DFT results

Compound; Symmetry; Functional; Result
Ti4AgC3 (titanium silver carbide); P63/mmc, No. 194; DFT (r2SCAN); "magnetisation 0.029 T; spin polarisation at Fermi level -15 %"
Ca-La-In compound CaLa3In4; P4/mmm, No. 123; DFT (r2SCAN); "magnetisation 0.022 T; spin polarisation at Fermi level -4 %"
Mg-Pd-Zn compound MgPd5Zn4; P4/mmm, No. 123; DFT (r2SCAN); "unscreened plasma energy of free electrons 6.74 eV; least unscreened plasma energy over polarisations 6.35 eV; plasmonic quality −ε1/ε2 at 633 nm 0.70; sunlight absorbed by an opaque piece 32 %; daylight through a 10 nm film 39 %; width of hyperbolic range 0.00 eV"
Cs3AgSe2 (cesium silver selenide); R-3c, No. 167; hybrid DFT (HSE06); "theoretical least direct gap 2.78 eV; theoretical band gap with spin-orbit coupling 2.70 eV"
Ca-Ni-Sn compound CaNi5Sn3; Cmcm, No. 63; DFT (r2SCAN); volume 17.2 Å³ per atom
CaAgP (calcium silver phosphide); P21/m, No. 11; r2SCAN shifted to the HSE06 gap; "theoretical onset above band gap 0.43 eV; onset of direct absorption at 10 per μm 1.87 eV; direct absorption at 589 nm 11 per μm; efficiency of an ideal solar cell 0.5 μm thick by direct absorption 14.9 %"
GaPO2S2; C2, No. 5; DFT (r2SCAN); "electron mass (at 13° from the normal to the bc plane) 0.54 m_e; electron mass (along b) 0.71 m_e; electron mass (at 13° from c) 1.1 m_e"
ScV3O9 (scandium vanadium oxide); C2/c, No. 15; DFT (r2SCAN); "field gradient Vzz (Sc) -0.90 ×10²¹ V/m²; field gradient's asymmetry (Sc) 0.50; quadrupole coupling size (Sc) 4.78 MHz; highest NQR line (Sc) 0.998 MHz"